Calculated properties

crystal	space group	system	theory	remark	result
ZrSnO4	#119	+0.8% biaxial strain parallel to (001)	PET-OMat-S (machine-learned potential)	-	lowest optical-branch frequency at the BZ center (negative for an imaginary mode) 134.1 cm⁻¹; average lattice thermal conductivity at 300 K 15.73 W/m-K; lattice thermal conductivity perpendicular to the c axis at 300 K 18.66 W/m-K; κ_ph ∥ c at 300 K 9.860 W/m-K; directionally averaged lattice thermal conductivity at 300 K without isotope scattering 15.97 W/m-K
RbPtO6Br	#149	-	r²SCAN+D3(BJ)-ATM	-	volume 15.5 Å³/atom
Mn2NiPt9	P-3m1	+2.4% biaxial strain in the (0001) plane	DFT-PBEsol	-	out-of-plane strain ε_⊥ for the (0001) orientation -1.876 %
In2NAs	#156	(10-10) biaxial strain, ε_∥ = +3%, ε_⊥ = 0	DFT-r2SCAN	doubtful	ρ(300 K) 61.4 μΩ·cm
Sc3CoAl3Si2	P-62m	-	DFT-r2SCAN	-	density 3.721 g/cm³; mean nearest-neighbor separation 2.574 Å; unit cell dimension a 6.561 Å; lattice constant c 3.961 Å; mean Si–neighbor distance (9 nearest neighbors) 2.730 Å
K2BaTa2O7	#139	under 4 GPa pressure	MACE-MPA-0 (machine-learned potential)	without LO-TO splitting	highest-frequency Γ mode without LO–TO splitting 819 cm⁻¹
Mg3SnSe4	#65	-	DFT-r2SCAN	-	formation energy from the elements -1.13 eV atom⁻¹
rock-salt TiC	#225	+1% uniaxial strain parallel to [111]	DFT-PBEsol	without LO-TO splitting	highest-frequency Γ mode without LO–TO splitting 545 cm⁻¹
YRuIr	#74	-	PET-OMAD-S (machine-learned potential)	-	incompressibility 186 GPa
Cu2HfTe3	#11	-	DFT-PBEsol	-	average distance from the Te site to its first coordination shell 2.632 Å
Sn2Si3Ge3	#6	-	ωB97X	doubtful	calculated electronic band gap 5.02 eV
RuPd2NiGe2	P-4m2	+0.5% uniaxial strain along [001]	DFT-PBEsol	-	density of states within about 0.2 eV of the Fermi energy 0.788 states/eV per atom; E(ε) − E(0) 0.188 meV per atom; σ_uniaxial (tensile > 0) 0.800 GPa
MnMg3Se4	#111	-	N12	-	magnetization M 0.00 μB per atom
RuNiCu	#107	-	DFT-PBEsol	-	ρ × λ (directional average) 5.985 10⁻¹⁶ Ω m²; ρ_0λ within the basal plane 5.224 10⁻¹⁶ Ω m²; c-axis resistivity–mean free path product 8.445 10⁻¹⁶ Ω m²; Poisson's ratio ν_H in the Hill approximation 0.320; polycrystalline longitudinal sound velocity 5.854 km s⁻¹; polycrystalline transverse sound velocity 3.011 km s⁻¹
LaZr2CoIr	#63	-	BLYP	-	calculated electronic band gap 0.00 eV
PbHgS2	P3m1	on the lattice of CdHgS2	HSE12	-	calculated electronic band gap 0.81 eV